Computed values

RbNaI2O6 (Pm) | HSE06 | calculated electronic band gap: 4.06 eV
rhombohedral MgLa2HfO6 (R-3, no. 148) | HSEsol | calculated electronic band gap: 6.27 eV